Task: estimate the r2SCAN meta-GGA result for RbNaO (space group P4/nmm).
Answer: static relative permittivity 11.9

Task: estimate the r2SCAN+rVV10 result for CsHfIO$_{6}$ (space group P312).
Answer: static relative permittivity 7.4